First-principles data

YPtGe2 in Immm, r2SCAN structure, axes a < b < c
functional: r2SCAN + Boltzmann transport with a constant mean free path
remark: this method missed its lab check; so anisotropic that a polycrystal's value can lie far from the mean
apparent carrier density from the size of the mean Hall coefficient at 295 K: 1.63 ×10²² cm⁻³
Hall mobility at 295 K per nm of mean free path: 1.52 cm²/(V s)